Compound	Symmetry	Method	Result	experiment
LuCl3	P63/mmc	rev-vdW-DF2	D_calc 3.74 g/cc; decomposition energy (negative if stable) 108 meV per atom	LuCl3 (C2/m): density = 3.98 g/cm³ (given as specific gravity)
Cu2Al	P-62m, hexagonal	r²SCAN	volume 12.5 A^3/atom	-
Mg2PtCd	Fm-3m, cubic	GGA-PBE	D_calc 8.21 g/cc; decomposition energy (negative if stable) 31 meV per atom; cohesive energy (E_coh) 2.81 eV atom⁻¹; total DOS at the Fermi energy 0.30 per eV per atom	-
K2PdCl4 (potassium chloropalladite)	P4/mmm, tetragonal	r²SCAN	net magnetization 0.00 μB/atom	-